Simulation summary

formula	case	functional	remark	result
dried amorphous SiO2, with strained, exposed Si and 1.4 free OH per nm²	reaction Si2H6 → SiH2(SiH3)* + H* (opening one of the surface's Si-O bonds), 1.45 nm² cell	ωB97M-V//r2SCAN+rVV10 with a CCSD(T) cluster correction	not checked against measurements; one patch of a glass that a learned potential made; the slab has a lower form	reaction energy (from the separated reactants to the adsorbed products) -1.77 eV
NH2* + O* → NH* + OH* on Ru/Si-terminated CsCl-type RuSi(110)	-	optB88-vdW//rev-vdW-DF2	not checked against measurements	reaction energy (each species adsorbed separately) -0.03 eV
*CH3C(C)C(CH)CH3 + *O → *CH3C(C)C(C)CH3 + *OH on Ru(0001)	-	RPBE//rev-vdW-DF2	not checked against measurements	reaction energy (each species adsorbed separately) 0.40 eV
otherwise H-terminated Ge(110)	reaction SnH3* → SnH* + H2(g) (elimination from an adsorbed fragment; the group's H leaves with one of its own H atoms) at two bonded surface atoms (Ge-SnH3 and Ge-H), 1.36 nm² slab cell	ωB97M-V//r2SCAN+rVV10	not checked against measurements; the surface rearranged as it relaxed	reaction energy (to the separated products) 0.71 eV; reaction energy (to the adsorbed products, before desorption) 0.59 eV; desorption energy of the gaseous product 0.12 eV
SiClF2(a) → SiClF(a) + F(a) on the Si-terminated (10-12) face of NbSi2	-	RPBE//rev-vdW-DF2	not checked against measurements	reaction energy (each species adsorbed separately) 0.15 eV
clean Mo(110) surface	reaction [C2H5O]* + Mo(NtBu)2(NMe2)2 → NMe2* + [C2H5O]Mo(NtBu)2(NMe2) (Mo(NtBu)2(NMe2)2 = bis(tert-butylimido)bis(dimethylamido)molybdenum) at a full inhibitor layer of ethanol (bound by EtOH → C2H5O* + ½ H2; 5.9 per nm²), less one molecule per cell,, lateral cell area: 1.54 nm²	optB88-vdW//r2SCAN+rVV10	not checked against measurements; the reference layer relaxed to a lower form	reaction energy (from the separated reactants to the adsorbed products) -0.04 eV; reaction energy (from the separated reactants to the separated products) 0.99 eV
bare Cu(111)	reaction Ta(NMe2)5 → C10H29N5Ta* + H* (by C-H scission; Ta(NMe2)5 = pentakis(dimethylamido)tantalum) at a full inhibitor layer of acetic acid (bound by AcOH → C2H3O2* + ½ H2; 6.7 per nm²), 1.48 nm² cell	optB88-vdW//r2SCAN+rVV10	not checked against measurements; a product has no bond to the surface, and might desorb; the inhibitors move aside, over an unknown barrier	reaction energy (from the separated reactants to the adsorbed products) 1.10 eV
amorphous Si44N62H26 (a model of SiN:H at 20 at.% H concentration)	reaction Si-H + HF → Si-F + H2 of one molecule with one Si-H bond, scissile bond 1.49 Å, one site picked for low product energy, Si reaction center bound to 1 H and 3 N, departing H bound to 1 Si	r2SCAN+rVV10	this method missed its lab check on reaction energies; the glass is a bond-switching model	reaction energy (from the free gas and the empty glass, with the by-product removed to the gas, negative if favourable) -1.69 eV
reaction cyclo[CH(SiCl)CHCHCHCH]* → cyclo[CH(Si)CHCHCHCH]* + Cl* on Mo/Si-terminated tetragonal MoSi2(110)	-	optB88-vdW//rev-vdW-DF2	not checked against measurements	reaction energy (each species adsorbed separately) 0.10 eV
hydroxylated monoclinic HfO2(-111) with 2.3×10¹⁴ cm⁻² terminal and 2.3×10¹⁴ cm⁻² bridging OH groups	reaction O-H* + SiH3(NSi2H6) → O-SiH3* + disilazane (first ligand exchange), 1.31 nm² slab cell	RPBE//r2SCAN+rVV10	not checked against measurements	reaction energy (from the separated reactants to the separated products, at the best site found) -0.03 eV
cyclo[CH2CH2CHCHCH]* → CpH* + H* on Pt(111)	-	r2SCAN+rVV10//rev-vdW-DF2	not checked against measurements	reaction energy (each species adsorbed separately) -0.38 eV
*MoO(OH) → *MoO + *OH on the Si-terminated (110) facet of Mo3Si	-	rev-vdW-DF2	this method puts whole depositions too far uphill	reaction energy (each species adsorbed separately) 0.48 eV
CH3CH2CH2CH* decomposition to CH3CH2CH2C* + H* on the Si termination of C49-TiSi2(021) in the a < c < b cell setting	-	optB88-vdW//rev-vdW-DF2	not checked against measurements	reaction energy (each species adsorbed separately) -0.25 eV
otherwise H-covered Si(110)	reaction CH3* + H* → CH4(g) (recombinative desorption) at two bonded surface atoms (Si-CH3 and Ge-H), 1.25 nm² cell	HSE06-D3(BJ)//r2SCAN+rVV10	not checked against measurements	reaction energy (to the separated products) 1.53 eV; reaction energy (to the adsorbed products, before desorption) 1.33 eV; desorption energy of the gaseous product 0.21 eV
borophosphosilicate glass with three B and two P to 14 Si (modelled as Si28B6P4O75)	reaction B-O + NH3 → B-NH2 + H-O of one molecule with one B-O bond, at one 1.36 Å bond picked for a low product, with the attacked B bonded to 3 O, and the leaving O to 1 B and 1 Si at an angle of 149° to the bond	r2SCAN+rVV10	this method missed its lab check on reaction energies; the glass is a bond-switching model; other bonds change too	reaction energy (from the free gas and the empty glass, negative if favourable) -0.76 eV
surface step Ir(CH3C(O)CC(CH3)O)(CO)2* → Ir(CO)2* + CH3C(O)CC(CH3)O* on the Ir(211) surface	-	r2SCAN+rVV10//rev-vdW-DF2	this method puts whole depositions too far uphill	reaction energy (each species adsorbed separately) -0.65 eV